Computed values

Within LDA, a 2D form of boron nitride (BN) in Fmm2, no. 42 (1-layer-thick film) is found to have a cleaving energy of 0.3 J m⁻². A 2D form of HfZrVTe6 in Cm, no. 8 (1-layer-thick film) was studied in PBE+D3(BJ), where its cleaving energy equals 0.6 J m⁻². Within PBE+D3(BJ), a 2D form of ZnAl2P2I2 in Fmm2, no. 42 (2L) is found to have a cleaving energy of 0.3 J m⁻². A 2D form of aluminium chloride (AlCl3) in C2/m, no. 12 (1-layer-thick film) was studied in PBE+D3(BJ), where its cleaving energy equals 0.2 J m⁻². Within rev-vdW-DF2, a sheet of NbWS4 in Cm (1 layer) is found to have a cleaving energy of 0.4 J m⁻². Within PBE+D3(BJ), a 2D form of WReSe4 in Cm, no. 8 (3L) is found to have a cleaving energy of 0.6 J m⁻². A 2D form of BiSbSTe2 in R3m, no. 160 (2L) was studied in MACE-MPA-0+D3(BJ) (machine-learned potential), where its cleaving energy equals 0.5 J m⁻². Within PBE+D3(BJ), a 2D form of ordered W0.5Mo0.5Te2 in Pmn21, no. 31 (2L) is found to have a cleaving energy of 0.6 J m⁻².